Simulation summary

LDA gives wurtzite Al0.75Sc0.25N with Hf on 6.25% of the cation sites and compensating vacancies on 2.08% of the cation sites ((0001) film at +1% biaxial strain, one quasi-random Al32Sc12Hf3N48 cell) (remark: not checked against measurements) a static k value perpendicular to the c-axis at fixed strain of 9.96 and a static dielectric constant along c at fixed strain of 16.85. r2SCAN+rVV10 predicts that wurtzite GaN alloyed with Sc at 25% of the cation sites ((0001) growth plane, +1% biaxial strain, disorder represented by a single quasi-random Ga₃₆Sc₁₂N₄₈ supercell) (remark: not checked against measurements) has a static k value perpendicular to the c-axis at fixed strain of 10.63 and a static dielectric constant along c at fixed strain of 13.06. r2SCAN+rVV10 gives wz-AlN:Ca,Hf with 4.17% Ca and 4.17% Hf as percentages of all cation sites (relaxed lattice parameters and positions (zero stress), one Al₄₄Ca₂Hf₂N₄₈ SQS, no configurational averaging) a static k value perpendicular to the c-axis at fixed strain of 8.19 and a static dielectric constant along c at fixed strain of 10.11. r2SCAN+rVV10 predicts that w-AlN:(Be,O) with Be substituting 8.33% of cations and O substituting 8.33% of anions (relaxed lattice parameters and positions (zero stress), one Al₄₄Be₄N₄₄O₄ SQS, no configurational averaging) has a static k value perpendicular to the c-axis at fixed strain of 7.87 and a static dielectric constant along c at fixed strain of 9.16.